Computed values

Calculations on Zr$_3$GeSn$_2$ (P3m1, trigonal) with r2SCAN (remark: without LO-TO splitting) yield a top zone-centre optical mode of 227 cm⁻¹.